Calculated properties

PdSi2 in Pnnm, orthorhombic was studied in HSE06, where its energy of formation equals -0.28 eV/atom.